Q: What does r²SCAN give for Br trapped at a vacancy of Al in PtAl2 in Fm-3m (Br next to 4 Pt and 6 Al) (remark: not checked against measurements; the lowest interstitial has a host atom off its site, which may take a high barrier to reach; in the undisturbed crystal it would dissolve less, bind to vacancies much more strongly and perhaps move faster)?
A: The vacancy trapping energy of interstitial bromine neglecting zero-point energy (positive when trapping is favorable) is 0.95 eV and the interstitial Br–vacancy binding energy including zero-point energy (positive = attractive) is 0.95 eV.